DFT results

When Au<sub>3</sub>NbS<sub>3</sub>Se [R3m] (on the lattice of Ag3NbS3Se) is calculated with HSE06, the computed bandgap is 1.16 eV. We ran HSE06 on YTaN<sub>2</sub>O [P4mm] (at 10 GPa) and found that its mean atomic volume is 12.6 A^3/atom.